DFT results

Within PBEsol+DMFT, Ca2RuAlO6 [Fm-3m] (remark: not the ground state) is found to have a maximum PM-phase persistent d-shell moment of 2.238 Bohr magnetons and a largest instantaneous d-electron local moment of 2.572 Bohr magnetons. Within r²SCAN+rVV10, W substituting for Cr in tetragonal Al₂CrGa [I4/mmm, no. 139] (1/8 substitution) (remark: doubtful: it includes the strain energy of another functional's geometry) is found to have a ΔE_sub of 0.4 eV. Within TASK, the (10-10) facet of rhombohedral InSbSe₂ [R-3m, no. 166] (thickness t = 7.2 Å) is found to have an ionization potential (IP) of 4.7 eV. Within r²SCAN+rVV10, CaNi2In2 [C2/m] is found to have a formation energy from the elements of -0.3 eV atom⁻¹. Within hybrid DFT (HSE06), Li substituting for Ag in rhombohedral AgF₆Rh [R-3, no. 148] (1/4 substitution) is found to have a near-Fermi-level density of states (DOS, window half-width ≈ 0.4 eV) of 0.094 states/eV per atom, an electron spin polarization in an energy window around EF of -92.78 %, a total spin magnetic moment of the cell of 8 Bohr magnetons and a largest local spin magnetic moment μ_spin of 1.080 Bohr magnetons. Within hybrid DFT (HSE06), the (110) facet of cubic Cu₂InMg [Fm-3m, no. 225] (thickness t = 6.6 Å) (remark: doubtful) is found to have a near-Fermi-level density of states (DOS, window half-width ≈ 0.2 eV) of 0.350 states/eV per atom. Within DD-RSH-CAM, Sr substituting for Mg in cubic CaH₆MgRu [F-43m, no. 216] (1/8 substitution) is found to have a computed widest DOS gap near the Fermi level EF of 5.091 eV and a computed energy of the lowest unoccupied state relative to the highest occupied state of 5.091 eV. Within DFT (r2SCAN), W substituting for Hf in trigonal GeHfMo [P31m, no. 157] (1/9 substitution) is found to have an a-axis lattice constant of 7.108 Å, a c-axis length of 3.453 Å, an average nearest-neighbor distance at the 11-coordinate dopant site of 2.857 Å and a relative change in volume per atom of -1.321 %. trigonal C₃Hf₇N₅Zr [P3m1, no. 156] was studied in MS-B86bl, where its near-Fermi-level density of states (DOS, window half-width ≈ 0.4 eV) equals 0.261 states/eV per atom. Within LAK, SrTlO2Br [P21/m] is found to have a computed bandgap of 2.4 eV. A neutral Ga-on-Al antisite (site 2 of 2) in InGa3Al2Sb6 [C2] (36-atom cell, from the pure elements) was studied in PET-OMat-S (machine-learned potential), where its formation energy E_f equals 0.0 eV. Within hybrid DFT (HSE06), the (100) facet of tetragonal Pd₆SnTe₂ [I4mm, no. 107] (thickness t = 8.0 Å) is found to have a work function of 4.7 eV. monoclinic CdGa₂SrZn [C2, no. 5] was studied in DFT-PBEsol, where its computed bandgap equals 0.0 eV. Within DFT (r2SCAN), a neutral Sc-on-Mg antisite defect in tetragonal MgPd₆Sc [P4/mmm, no. 123] (32 atoms per supercell) is found to have an average displacement of first-nearest-neighbor atoms away from the defect site of 0.009 Å and a maximum change in position of a host atom of 0.017 Å. Within DSH, monoclinic CuO₈P₃ [C2/m, no. 12] is found to have a computed bandgap of 6.9 eV. The (100) facet of tetragonal BaN₂Zr [P4/nmm, no. 129] (thickness t = 8.3 Å) was studied in HLE17, where its ionization potential (IP) equals 3.4 eV.